First-principles data

SrLaPt₂P₂ [P6₃/mmc, no. 194], V_La[0] center, 36-atom simulation cell / r²SCAN+D3(BJ) / DOS within ~0.4 eV of E_F: 0.376 states/eV per atom